PdNiGe (space group P4/nmm), +1.5% biaxial strain in the (110) plane by PET-OMAD-S (machine-learned potential) -> volume 13.5 Å³/atom
In$_{2}$SiO$_{5}$ (space group Cmcm) by r2SCAN -> density 5.789 g/cm³, mean distance to the nearest neighbour 1.867 Å, lattice constant a 3.882 Å, lattice constant b 10.31 Å, lattice constant c 9.683 Å, mean distance from the Si site to its 6 nearest neighbours 1.840 Å
AlBN$_{2}$ (space group Pm), +1% axial strain in the [100] direction by r2SCAN+rVV10 -> lowest optical phonon at the zone centre (negative if imaginary) 285.0 cm⁻¹
BaCuBiSe$_{3}$ (space group P2$_{1}$/m) by PET-MAD-S 1.6 (machine-learned potential) -> shear modulus (Hill average) 21.43 GPa, Young's modulus (Hill average) 54.51 GPa, Poisson's ratio (Hill average) 0.272, longitudinal speed of sound in a polycrystal 3.293 km/s, transverse speed of sound in a polycrystal 1.843 km/s, elastic Debye temperature 200.3 K
RbMgAuSe2 (space group P2/c) by TASK -> theoretical smallest direct gap 3.615 eV
V2MoRu (space group P4/mmm) by LAK -> theoretical band gap 0.00 eV
Ga2Al3P3N2 (space group R3m) by SevenNet-l3i5 (machine-learned potential) (remark: without LO-TO splitting) -> highest zone-center phonon frequency 628 cm-1
SrHg2O3 (space group Immm) by HSE06 -> theoretical band gap 0.00 eV
HfVCS (space group P$\bar{6}$m2) by vdW-DF2 -> formation energy -1.00 eV/atom
CaMg$_{2}$P$_{2}$ (space group P$\bar{3}$m1) by PBEsol -> formation energy -0.98 eV/atom
Ta$_{3}$Se$_{2}$ (space group I4/mmm) by HISS -> density of states within about 0.4 eV of the Fermi level 0.384 states/eV per atom
Mg$_{3}$ZnSeTe$_{3}$ (space group Cm), (100) plane strained biaxially by -0.75% by PBEsol -> lowest optical phonon at the zone centre (negative if imaginary) 36.68 cm⁻¹
MgPbSn$_{2}$Te$_{4}$ (space group P2/m) by PET-MAD-S 1.6 (machine-learned potential) -> shear modulus (Hill average) 22.78 GPa, Young's modulus (Hill average) 57.65 GPa, Poisson's ratio (Hill average) 0.266, longitudinal speed of sound in a polycrystal 3.340 km/s, transverse speed of sound in a polycrystal 1.887 km/s, elastic Debye temperature 197.3 K
NaBeAs (space group P$\bar{6}$m2) by r2SCAN -> theoretical smallest direct gap 1.791 eV
YInF4 (space group C2/c) by r2SCAN -> highest zone-centre vibration of the computed cell 527.8 cm⁻¹
HfTaIn$_{4}$ (space group P4/mmm) by HSE03 -> theoretical band gap 0.00 eV